Mn2NiO8, Tc-for-Mn substitution (Tc_Mn) in a sheet, on 1 of 6 sublattice sites by HSE → calculated max. energy gap near EF 3.053 eV, calculated occupied-unoccupied gap 3.053 eV, total spin moment per cell 6 Bohr magnetons, largest on-site spin moment 1.726 Bohr magnetons
BaCoSe2O8 (space group R-3), N substituting for O (4-fold site), 1 in 24 by HSE (remark: doubtful) → calculated max. energy gap near EF 1.744 eV
Mg2SeTe (space group Cm) by LDA → calculated max. energy gap near EF 1.819 eV, calculated occupied-unoccupied gap 1.819 eV
Ga3NPAs (space group P3m1), neutral Ga vacancy (site 4 of 6), 36-atom cell by HISS → calculated max. energy gap near EF 0.409 eV, calculated occupied-unoccupied gap 0.000 eV, largest on-site spin moment 0.852 Bohr magnetons
Cd4Zn2S5Se (space group P3m1) by DD-r2SCANH → calculated max. energy gap near EF 1.990 eV, calculated occupied-unoccupied gap 1.990 eV
ordered In0.4Ga0.6P (space group C2), Cd-for-Ga substitution (Cd_Ga) (site 2 of 2), x_Cd = 16.7% by r²SCAN → calculated max. energy gap near EF 1.453 eV, calculated occupied-unoccupied gap 0.000 eV [measured: In0.4Ga0.6P (alloy, F-43m): band gap 1.85 eV (approximate, 30-35 nm film made by In ion implantation into GaP(111) and annealing)]
stannite Cu2ZnGeS4 (space group I-42m), Mo substituting for Zn, 1 in 5 by N12 (remark: doubtful: the moment doesn't fit the electron count, so bands are partly filled on this k-mesh) → calculated max. energy gap near EF 0.303 eV, calculated occupied-unoccupied gap 0.000 eV [measured: undoped Cu2ZnGeS4 (stannite, I-42m): band gap 2.25 eV (300 K, direct)]
MgCd5ZnTe7 (space group R3m) by HSE → calculated max. energy gap near EF 1.639 eV, calculated occupied-unoccupied gap 1.639 eV